Calculated properties

Calculations on the (V_{O}–Zn_{Ga}) defect complex in ZnGaInO₄ (P2/m) (Ga and Zn ordered in rows, charge +1, on the O site with 2 Ga at 1.88 to 2.15 Å and 2 Zn at 1.97 Å, atom: Zn with 4 O at 1.94 to 2.08 Å, part of the defect) with PBEsol ΔSCF on r2SCAN geometries (remark: such values missed their lab check, which had only other elements) yield a core-level Zn 2p binding-energy shift (relative to the perfect crystal) of 0.74 eV. With r2SCAN ΔSCF, we obtain for a Zn atom (neighbours O at 1.91, 2.02, 2.14 and 2.22 Å; H at 1.76 Å; nearest metal Zn at 2.72 Å; 1.76 Å from the defect) at interstitial H (charge -1; as H on metal; nearest metals Zn at 1.8 Å, In at 1.9 Å, Zn at 3.0 Å, Zn at 3.1 Å and In at 3.2 Å) in amorphous oxide with a metal composition of In:Ga:Zn = 4:2:3 (remark: not checked against measurements; a learned potential made the glass; usually not the lowest form at this charge; without the cell's charged background, about 0.2 eV higher per unit of positive charge) a core-level Zn 2p binding-energy shift (relative to its element's mean in the defect-free film) of -0.35 eV. Calculations on a metal with a share of the trapped electrons at an O vacancy (charge 0) in amorphous InZnO_x (In/Zn = 1/3) with HSE06 ΔSCF on r2SCAN geometries (remark: not checked against measurements; a learned potential made the glass; some sites may ionize in a larger cell; some sites aren't minima in HSE06; some sites include a lasting rearrangement of the glass) yield a core-level Zn 2p binding-energy shift (relative to its element's mean in the defect-free film, mean over 8 sites where that is Zn) of -0.07 eV, a core-level Zn 2p binding-energy shift (relative to its element's mean in the defect-free film, lowest of 8 sites where that is Zn) of -0.26 eV, a core-level Zn 2p binding-energy shift (relative to its element's mean in the defect-free film, highest of 8 sites where that is Zn) of 0.16 eV and a scatter (1σ) of the core-level Zn 2p binding-energy shift (over 8 sites where that is Zn) of 0.15 eV. With r2SCAN ΔSCF, we obtain for the point defect Bi_{Zn} in wurtzite ZnO (charge +1, atom: Zn with 4 O at 1.94 to 2.00 Å, 3.3 Å from the defect) (remark: such values missed their lab check, which had only other elements) a core-level Zn 2p binding-energy shift (relative to the perfect crystal) of 0.50 eV, an initial-state part of the Zn 2p shift (relative to the perfect crystal) of 0.57 eV and a final-state (screening) part of the Zn 2p shift (relative to the perfect crystal) of -0.07 eV. With r2SCAN ΔSCF, we obtain for a Zn atom (neighbours O at 1.89, 1.93 and 2.08 Å; H at 1.72 Å; nearest metal In at 2.93 Å; 1.72 Å from the defect) at an O vacancy holding two H (charge +2; as one H on metal and a hydroxyl; the missing O was bonded to 3 In and 1 Zn; nearest metals Zn at 1.8 Å, In at 2.1 Å, In at 2.4 Å, In at 2.4 Å and Ga at 3.8 Å) in amorphous In-Ga-Zn oxide (In:Ga:Zn = 2:1:1) (remark: not checked against measurements; a learned potential made the glass; without the cell's charged background, about 0.2 eV higher per unit of positive charge) a core-level Zn 2p binding-energy shift (relative to its element's mean in the defect-free film) of 0.44 eV. Calculations on a Zn atom (bonded to 4 O at 1.90 to 2.29 Å; 2.2 Å from the defect's centre; 3.3 Å into the amorphous In3GaZn2O8 from the interface) at an O vacancy (charge +2; 2.8 Å into the amorphous In3GaZn2O8 from the interface) in a stack of amorphous In₃GaZn₂O₈ capped with amorphous Al₂O₃ with r2SCAN ΔSCF on HSE06 geometries (remark: atoms' shifts narrowly missed their lab check; one small model of the interface; includes a wider rearrangement of the stack; atoms move off their sites) yield a core-level Zn 2p binding-energy shift (relative to the same atom without the defect) of 1.02 eV. Calculations on a Zn atom (neighbours O at 1.89, 1.95 and 1.99 Å; H at 1.76 Å; nearest metal Zn at 2.77 Å; 1.76 Å from the defect) at an O vacancy holding one H (charge -1; as H on metal; the missing O was bonded to 2 In and 1 Zn; nearest metals In at 1.6 Å, In at 2.1 Å, In at 2.2 Å, Zn at 2.6 Å and Zn at 3.1 Å) in amorphous oxide with a metal composition of In:Ga:Zn = 3:1:1 with HSE06 ΔSCF on r2SCAN geometries (remark: not checked against measurements; a learned potential made the glass; it may ionize in a larger cell; metals trap two of the electrons, and in HSE06 such forms are almost never as stable as charge +1; without the cell's charged background, about 0.2 eV higher per unit of positive charge) yield a core-level Zn 2p binding-energy shift (relative to its element's mean in the defect-free film) of 0.90 eV. With HSE06 ΔSCF, we obtain for a Zn atom (bonded to 4 O at 1.88 to 2.03 Å; 1.3 Å into the amorphous HfO2 from the interface) in a stack of amorphous In₃GaZn₂O₈ capped with amorphous HfO₂ (remark: atoms' shifts narrowly missed their lab check; one small model of the interface; includes this model's interface dipole) a core-level Zn 2p binding-energy shift (relative to the mean line inside the amorphous In3GaZn2O8) of -0.02 eV. Calculations on a Zn atom (neighbours O at 1.94, 2.04, 2.07, 2.11 and 2.24 Å; nearest metal Zn at 2.78 Å) in amorphous oxide with a metal composition of In:Ga:Zn = 2:1:2 (pristine structure from quench run 3) with HSE06 ΔSCF on r2SCAN geometries (remark: not checked against measurements; a learned potential made the glass) yield a core-level Zn 2p binding-energy shift (relative to its element's mean in the defect-free film) of -0.10 eV. Calculations on a Zn atom (with a share of the trapped electrons; neighbours O at 1.91, 1.98 and 2.00 Å; nearest metal Zn at 2.46 Å; 4.1 Å from the defect) at interstitial H (charge -1; as a hydroxyl; nearest metals Zn at 2.4 Å, Zn at 2.5 Å, Zn at 2.5 Å, Zn at 2.5 Å and Zn at 2.6 Å) in amorphous InZnO_x (In/Zn = 1/5) with HSE06 ΔSCF on r2SCAN geometries (remark: not checked against measurements; a learned potential made the glass; it may ionize in a larger cell; metals trap two of the electrons, and in HSE06 such forms are almost never as stable as charge +1; without the cell's charged background, about 0.2 eV higher per unit of positive charge) yield a core-level Zn 2p binding-energy shift (relative to its element's mean in the defect-free film) of -0.22 eV. Calculations on a Zn atom (neighbours O at 1.96, 2.04, 2.07, 2.07 and 2.39 Å; nearest metal In at 2.97 Å; 2.18 Å from the defect) at interstitial H (charge +1; as a hydroxyl; nearest metals Zn at 2.2 Å, In at 2.5 Å, In at 2.6 Å, In at 2.7 Å and In at 2.9 Å) in amorphous oxide with a metal composition of In:Ga:Zn = 10:1:1 with LAK ΔSCF on r2SCAN geometries (remark: not checked against measurements; a learned potential made the glass; without the cell's charged background, about 0.2 eV higher per unit of positive charge) yield a core-level Zn 2p binding-energy shift (relative to its element's mean in the defect-free film) of 0.17 eV. With r2SCAN ΔSCF, we obtain for a Zn atom (neighbours O at 2.03, 2.06, 2.11 and 2.12 Å; H at 1.77 Å; nearest metal In at 2.99 Å; 1.77 Å from the defect) at interstitial H (charge -1; as H on metal; nearest metals Zn at 1.8 Å, In at 1.8 Å, In at 2.8 Å, Ga at 2.9 Å and In at 3.0 Å) in amorphous oxide with a metal composition of In:Ga:Zn = 4:1:1 (remark: not checked against measurements; a learned potential made the glass; usually not the lowest form at this charge; without the cell's charged background, about 0.2 eV higher per unit of positive charge) a core-level Zn 2p binding-energy shift (relative to its element's mean in the defect-free film) of -0.09 eV. With HSE06 ΔSCF on r2SCAN geometries, we obtain for Zn on Si's site next to interstitial Cu in diamond cubic Si (Fd-3m) (charge -1, atom: Zn with 4 Si at 2.27 to 2.44 Å and 1 Cu at 2.30 Å, part of the defect) (remark: such values missed their lab check, which had only other elements; one k-point can split like atoms by about 0.3 eV) a core-level Zn 2p binding-energy shift (relative to Zn on Si's site at charge -2) of 0.72 eV. With LAK ΔSCF on r2SCAN geometries, we obtain for a Zn atom (with a share of the trapped electrons; neighbours O at 2.00, 2.01 and 2.06 Å; nearest metal Ga at 2.56 Å; 1.79 Å from the defect) at an O vacancy (charge 0; the missing O was bonded to 1 Ga and 3 Zn; nearest metals Zn at 1.5 Å, Ga at 1.7 Å, Zn at 1.8 Å, Zn at 2.5 Å and Ga at 3.3 Å) in amorphous GaZnO_x (Ga/Zn = 1/1) (remark: not checked against measurements; a learned potential made the glass) a core-level Zn 2p binding-energy shift (relative to its element's mean in the defect-free film) of 0.30 eV. With r2SCAN ΔSCF, we obtain for a Zn atom (with a share of the trapped electrons; neighbours O at 1.98, 2.02 and 2.10 Å; nearest metal Ga at 2.47 Å; 1.61 Å from the defect) at an O vacancy holding one H (charge -1; as H on metal; the missing O was bonded to 1 Ga and 3 Zn; nearest metals Ga at 1.6 Å, Zn at 1.6 Å, Ga at 2.0 Å, Ga at 3.2 Å and Ga at 3.3 Å) in amorphous oxide with a metal composition of In:Ga:Zn = 1:3:2 (remark: not checked against measurements; a learned potential made the glass; it may ionize in a larger cell; metals trap two of the electrons, and in HSE06 such forms are almost never as stable as charge +1; without the cell's charged background, about 0.2 eV higher per unit of positive charge) a core-level Zn 2p binding-energy shift (relative to its element's mean in the defect-free film) of -0.52 eV. Calculations on a Zn atom (with a share of the trapped electrons; neighbours O at 1.95, 2.05 and 2.42 Å; nearest metal In at 2.73 Å; 3.73 Å from the defect) at interstitial H (charge -1; as a hydroxyl; nearest metals Ga at 2.3 Å, Ga at 2.8 Å, In at 2.9 Å, Zn at 2.9 Å and In at 3.3 Å) in amorphous oxide with a metal composition of In:Ga:Zn = 2:2:1 with LAK ΔSCF on r2SCAN geometries (remark: not checked against measurements; a learned potential made the glass; metals trap two of the electrons, and in HSE06 such forms are almost never as stable as charge +1; includes a lasting rearrangement of the glass; without the cell's charged background, about 0.2 eV higher per unit of positive charge) yield a core-level Zn 2p binding-energy shift (relative to its element's mean in the defect-free film) of -0.32 eV. Calculations on a Zn atom (neighbours O at 1.92, 2.05, 2.08, 2.10 and 2.11 Å; nearest metal Zn at 2.97 Å) in amorphous InZnO_x (In/Zn = 2/1) (pristine structure from quench run 1) with LAK ΔSCF on r2SCAN geometries (remark: not checked against measurements; a learned potential made the glass) yield a core-level Zn 2p binding-energy shift (relative to its element's mean in the defect-free film) of -0.55 eV. Calculations on a Zn atom (neighbours O at 1.94, 1.94 and 1.96 Å; H at 1.74 Å; nearest metal Zn at 3.14 Å; 1.74 Å from the defect) at an O vacancy holding one H (charge +1; as H on metal; the missing O was bonded to 1 In, 2 Ga and 1 Zn; nearest metals Zn at 1.9 Å, In at 2.0 Å, Ga at 2.4 Å, Ga at 2.9 Å and Ga at 3.2 Å) in amorphous In-Ga-Zn oxide (In:Ga:Zn = 1:2:1) with r2SCAN ΔSCF (remark: not checked against measurements; a learned potential made the glass; includes a lasting rearrangement of the glass; without the cell's charged background, about 0.2 eV higher per unit of positive charge) yield a core-level Zn 2p binding-energy shift (relative to its element's mean in the defect-free film) of -0.27 eV. With r2SCAN ΔSCF, we obtain for a Zn atom (with a share of the trapped electrons; neighbours O at 1.94 and 2.01 Å; nearest metal Zn at 2.50 Å; 3.21 Å from the defect) at an O vacancy holding one H (charge -1; as H on metal; the missing O was bonded to 1 Ga and 2 Zn; nearest metals Ga at 1.8 Å, Zn at 2.0 Å, Zn at 2.6 Å, Zn at 3.2 Å and Zn at 3.7 Å) in amorphous In-Ga-Zn oxide (In:Ga:Zn = 1:1:2) (remark: not checked against measurements; a learned potential made the glass; it may ionize in a larger cell; metals trap two of the electrons, and in HSE06 such forms are almost never as stable as charge +1; includes a lasting rearrangement of the glass; without the cell's charged background, about 0.2 eV higher per unit of positive charge) a core-level Zn 2p binding-energy shift (relative to its element's mean in the defect-free film) of -0.04 eV. With LAK ΔSCF on r2SCAN geometries, we obtain for a Zn atom (with a share of the trapped electrons; neighbours O at 1.93 and 1.98 Å; nearest metal Zn at 2.47 Å; 1.63 Å from the defect) at an O vacancy holding one H (charge -1; as H on metal; the missing O was bonded to 1 Ga and 3 Zn; nearest metals Zn at 1.4 Å, Zn at 1.4 Å, Zn at 1.6 Å, Zn at 3.4 Å and Zn at 3.4 Å) in amorphous In-Ga-Zn oxide (In:Ga:Zn = 1:3:6) (remark: not checked against measurements; a learned potential made the glass; metals trap two of the electrons, and in HSE06 such forms are almost never as stable as charge +1; without the cell's charged background, about 0.2 eV higher per unit of positive charge) a core-level Zn 2p binding-energy shift (relative to its element's mean in the defect-free film) of 0.09 eV. With HSE06 ΔSCF on r2SCAN geometries, we obtain for a Zn atom (with a share of the trapped electrons; neighbours O at 2.01, 2.03 and 2.04 Å; nearest metal Zn at 2.71 Å; 4.76 Å from the defect) at interstitial H (charge -1; as a hydroxyl; nearest metals In at 2.6 Å, In at 2.7 Å, In at 2.7 Å, Zn at 2.9 Å and Zn at 3.1 Å) in amorphous In-Zn oxide (In:Zn = 1:1) (remark: not checked against measurements; a learned potential made the glass; metals trap two of the electrons, and in HSE06 such forms are almost never as stable as charge +1; includes a lasting rearrangement of the glass; without the cell's charged background, about 0.2 eV higher per unit of positive charge) a core-level Zn 2p binding-energy shift (relative to its element's mean in the defect-free film) of 0.19 eV. Calculations on a Zn atom (neighbours O at 1.91, 1.96, 1.96 and 2.15 Å; nearest metal Zn at 2.87 Å; 2.56 Å from the defect) at interstitial H (charge +1; as a hydroxyl; nearest metals Zn at 2.5 Å, Zn at 2.5 Å, Zn at 2.6 Å, Zn at 2.7 Å and Ga at 3.2 Å) in amorphous oxide with a metal composition of In:Ga:Zn = 1:1:4 with HSE06 ΔSCF on r2SCAN geometries (remark: not checked against measurements; a learned potential made the glass; without the cell's charged background, about 0.2 eV higher per unit of positive charge) yield a core-level Zn 2p binding-energy shift (relative to its element's mean in the defect-free film) of 0.39 eV. With r2SCAN ΔSCF, we obtain for a Zn atom (neighbours O at 1.87, 2.01, 2.03 and 2.12 Å; nearest metal Zn at 2.83 Å; 2.14 Å from the defect) at an O vacancy (charge +2; the missing O was bonded to 2 In and 1 Zn; nearest metals Zn at 2.1 Å, In at 2.4 Å, In at 2.4 Å, Zn at 3.0 Å and In at 3.3 Å) in amorphous oxide with a metal composition of In:Ga:Zn = 5:1:6 (remark: not checked against measurements; a learned potential made the glass; includes a lasting rearrangement of the glass; without the cell's charged background, about 0.2 eV higher per unit of positive charge) a core-level Zn 2p binding-energy shift (relative to its element's mean in the defect-free film) of 0.27 eV. Calculations on a Zn atom (bonded to 4 O at 1.97 to 2.07 Å; 6.1 Å into the amorphous InGaZn4O7 from the interface) in a stack of amorphous InGaZn₄O₇ capped with amorphous HfO₂ with PBEsol ΔSCF on HSE06 geometries (remark: atoms' shifts narrowly missed their lab check; one small model of the interface) yield a core-level Zn 2p binding-energy shift (relative to the mean line inside the amorphous InGaZn4O7) of 0.30 eV, an initial-state part of the Zn 2p shift (relative to the mean line inside the amorphous InGaZn4O7) of 0.21 eV and a final-state (screening) part of the Zn 2p shift (relative to the mean line inside the amorphous InGaZn4O7) of 0.09 eV.